DFT results

MgZn2O3 [Ama2, no. 40] was studied in PBE+D3(BJ), where its MgO–ZnO mixing energy (Pm-3n endmembers as reference) equals -6.001 meV atom⁻¹.
a KAgSb2S4(100) slab [C2, no. 5] (t_film = 10.2 Å) was studied in r²SCAN, where its surface energy per unit area equals 0.18 J/m2.
Cobalt incorporated on the aluminum sublattice (next to 6 Al, 1 Cu and 4 Pt) in PtCuAl3 [P-3m1, no. 164] (sublattice concentration 1/18) was studied in GGA-PBEsol (remark: doubtful: it includes the strain energy of another functional's geometry), where its substitutional energy equals 1.57 eV.
Y2Ti2GeSi [P4mm] was studied in GGA-PBE, where its electronic DOS in a window of about ±0.4 eV centered on the Fermi energy equals 1.042 states/eV per atom.
Within GGA-PBEsol, a neutral vacant nitrogen site (next to 2 Ge and 2 Si) in Ge3Si3N8 [R-3m, no. 166] (28-atom supercell, referenced to the pure elements) is found to have an E_form of 3.29 eV.
A film, in (100) orientation, of Fe2Co5 (≈8-Å-thick layer, film plane {310} in the underlying cubic frame, outermost Fe exchanged for Mn) was studied in r²SCAN, where its total magnetic moment per atom equals 2.32 Bohr magnetons per atom.
Mg4AsCl5 [P-62m] was studied in PET-OMAD-S+D3(BJ) (machine-learned potential), where its bulk modulus B equals 39 GPa.
WAsBr [P6_3mc, no. 186] was studied in r2SCAN+D3(BJ), where its electron band mass equals 0.51 m_e.
Within LDA, indium incorporated on the tungsten sublattice in WMoSe2Te2 [P-6m2, no. 187] (sublattice concentration 1/4) is found to have a calculated E_gap (HOMO-LUMO) of 0.000 eV.
Copper incorporated on the zinc sublattice in ZnSiN2 [R3m, no. 160] (sublattice concentration 1/7) was studied in GGA-PBE (remark: doubtful), where its cell spin magnetic moment equals 1 μB and its maximum spin magnetic moment on a single atom equals 0.330 μB.
A two-dimensional crystal of In3Se2S [Cm, no. 8] (2 ML) was studied in PBE+D3, where its E_vac − E_VBM equals 5.74 eV.
Arsenic incorporated on the germanium sublattice (site 3 of 3) in GeSi3 [P3, no. 143] (sublattice concentration 1/9) was studied in rSCAN, where its calculated widest band gap in the vicinity of the Fermi level equals 0.263 eV and its calculated E_gap (HOMO-LUMO) equals 0.000 eV.
Within PBE+D3(BJ), a Ga2AlBAs4(11-20) slab [P3m1, no. 156] (t_film = 7.7 Å) is found to have an electron affinity of 3.98 eV.
Au was studied in WC (remark: doubtful), where its electronic DOS in a window of about ±0.4 eV centered on the Fermi energy equals 0.343 states/eV per atom.
Within r²SCAN, CaPbZrTiO6 [Pm] is found to have a calculated bandgap energy of 3.31 eV.
Nb4As3N [C2, no. 5] was studied in GGA-PBE (remark: doubtful: the cell and its end members may not have kept one structure), where its NbN–NbAs mixing energy (I41md endmembers as reference) equals 301.2 meV atom⁻¹.